First-principles data

With PBEsol on r2SCAN+rVV10 geometries, we obtain for a free-standing (001) slab of tetragonal (P42/nmc) Hf0.5Zr0.5O2 with 6 cation layers (indexing cell: 3.6 × 3.6 × 5.2 Å, cation order: alternating Hf/Zr planes, biaxial strain: +1.5%, adsorbates: none) (remark: not checked against measurements) an E_rel of the parent bulk at equal strain (ref. unstrained bulk m-phase, P21/c) of 138.0 meV per cation. With HSE06 on r2SCAN+rVV10 geometries, we obtain for a free-standing (011) film of 8 cation layers cut from polar orthorhombic (Pca21) ZrO2 (polar axis c, at -3% biaxial strain, bare) (remark: not checked against measurements) an E_rel of the parent bulk at equal strain (ref. unstrained bulk m-phase, P21/c) of 129.7 meV per cation.